{"compound": "delafossite AgInO2", "space_group": "R-3m", "system": "+1.6% biaxial strain in the (11-20) plane", "method": "r²SCAN-L", "strain energy [meV per atom]": 5.702, "⟨σ∥⟩ (tension positive) [GPa]": 3.837}
{"compound": "Ag-Sn compound AgSn2", "space_group": "Fm-3m, cubic", "system": "under biaxial strain of +0.8% in the (111) plane", "method": "PBEsol", "strain energy [meV per atom]": 0.470, "⟨σ∥⟩ (tension positive) [GPa]": 0.114}
{"compound": "ZnTe (zinc telluride)", "space_group": "P6422, hexagonal", "system": "[1-100] axis strained by -2.4%, remaining dimensions unchanged", "method": "bond-order (force field)", "remark": "doubtful: it relaxed to a cell whose proportions differ from the given one's by over 8%", "strain energy [meV per atom]": 3.963, "stress along the uniaxial loading direction (positive for tension) [GPa]": -2.175}
{"compound": "Sr2CAs2ClBr", "space_group": "Cm, monoclinic", "system": "uniaxial strain ε = -0.5% along [010]", "method": "PBEsol", "strain energy [meV per atom]": 0.043, "stress along the uniaxial loading direction (positive for tension) [GPa]": -0.097}
{"compound": "Ba4Ge3O10", "space_group": "I4/mmm, tetragonal", "system": "uniaxial strain ε = +1.5% along [110]", "method": "r²SCAN", "strain energy [meV per atom]": 2.301, "stress along the uniaxial loading direction (positive for tension) [GPa]": 3.684}
{"compound": "YSc3O8 (yttrium scandium oxide)", "space_group": "Cm, monoclinic", "system": "+1.6% (010) biaxial strain, out-of-plane dimension fixed", "method": "r²SCAN", "strain energy [meV per atom]": 7.200, "⟨σ∥⟩ (tension positive) [GPa]": 6.263}
{"compound": "scheelite-type CaMoO4", "space_group": "I41/a", "system": "+1% biaxial strain in the (001) plane", "method": "SCAN", "strain energy [meV per atom]": 1.351, "⟨σ∥⟩ (tension positive) [GPa]": 1.809}
{"compound": "ScInN2 (scandium indium nitride)", "space_group": "R-3m, rhombohedral", "system": "under biaxial strain of +1.5% in the (0001) plane", "method": "PBEsol", "strain energy [meV per atom]": 6.992, "⟨σ∥⟩ (tension positive) [GPa]": 6.228}